Calculated properties

According to HISS, the (100) surface plane of GaIn<sub>4</sub>P<sub>2</sub>As<sub>3</sub> [No. 5] (9.3 Å thick layer) (remark: doubtful: it includes the strain energy of another functional's geometry) has a surface energy σ of 1.02 J/m2.
At the DFT (r2SCAN) level, AlRhIrMg [No. 216] shows an average volume per atom of 13.8 Å³/atom.
According to DFT (PBEsol), Pd8AuSn2 [C2/m] has a D(E) averaged from about 0.4 eV below to about 0.4 eV above E<sub>F</sub> of 0.497 states/eV per atom, a shear modulus (VRH average) of 45.85 GPa, a Young's modulus E in the Hill approximation of 126.4 GPa, a Poisson's ratio (Voigt–Reuss–Hill average) of 0.378, an aggregate compressional wave velocity V<sub>P</sub> of 4.356 km s⁻¹ and a transverse elastic wave velocity in the polycrystal of 1.928 km s⁻¹.
At the DFT (r2SCAN) level, a S-on-Te substitution (S<sub>Te</sub>) (site 1 of 2) in Bi<sub>3</sub>Y<sub>8</sub>SbTe<sub>4</sub> [No. 166] (1-in-8 replacement) shows a D(E) averaged from about 0.4 eV below to about 0.4 eV above E<sub>F</sub> of 0.407 states/eV per atom.
According to HISS, the (10-10) surface plane of Ga<sub>3</sub>MnCa<sub>3</sub>Ge<sub>2</sub> [No. 189] (12.0 Å thick layer) (remark: doubtful: it includes the strain energy of another functional's geometry) has a surface energy σ of 0.96 J/m2.
At the HISS level, the (11-20) surface plane of Zn<sub>3</sub>Cd<sub>2</sub>S<sub>2</sub>Te<sub>3</sub> [No. 160] (6.3 Å thick layer) shows an E<sub>vac</sub> − E<sub>VBM</sub> of 6.22 eV.
At the r²SCAN+D3(BJ) level, an As-on-S substitution (As<sub>S</sub>) (site 3 of 4) in VMoW<sub>2</sub>S<sub>8</sub> [No. 44] (1-in-16 replacement) shows a D(E) averaged from about 0.4 eV below to about 0.4 eV above E<sub>F</sub> of 0.414 states/eV per atom.
According to hybrid DFT (HSE06), the (110) surface plane of NiY<sub>2</sub>F<sub>8</sub> [No. 12] (11.0 Å thick layer) has a theoretical electronic band gap of 6.23 eV.
According to hybrid DFT (HSE06), NbTa<sub>5</sub>As<sub>3</sub>P<sub>3</sub> [No. 156] has a D(E) averaged from about 0.4 eV below to about 0.4 eV above E<sub>F</sub> of 0.132 states/eV per atom.
At the BEEF-vdW level, the (001) surface plane of CuZrGe [No. 129] (20.0 Å thick layer) shows an E<sub>vac</sub> − E<sub>F</sub> of 3.47 eV.
According to DFT (PBEsol), the (100) surface plane of Ag<sub>3</sub>Zr<sub>2</sub> [No. 129] (7.0 Å thick layer) has a D(E) averaged from about 0.2 eV below to about 0.2 eV above E<sub>F</sub> of 1.021 states/eV per atom.
At the DFT (PBEsol) level, the (100) surface plane of CoZrGe [No. 129] (7.6 Å thick layer) shows a D(E) averaged from about 0.2 eV below to about 0.2 eV above E<sub>F</sub> of 0.743 states/eV per atom.